gas-phase reaction ZnCl2(NMe3) → ZnCl2 + NMe3
functional: a collision-limit estimate on PBE0-D3(BJ)
remark: not checked against measurements
upper limit of log10 k∞ (k∞ in s⁻¹) at 200 °C: 6.0
upper limit of log10 k∞ (k∞ in s⁻¹) at 300 °C: 7.9
upper limit of log10 k∞ (k∞ in s⁻¹) at 400 °C: 9.2

the gas-phase reaction VCl3(OH) → VCl3 + OH
functional: a collision-limit estimate on ωB97M(2)//PBE0-D3(BJ)
remark: not checked against measurements
upper limit of log10 k∞ (k∞ in s⁻¹) at 200 °C: -23.2
upper limit of log10 k∞ (k∞ in s⁻¹) at 300 °C: -16.1
upper limit of log10 k∞ (k∞ in s⁻¹) at 400 °C: -11.2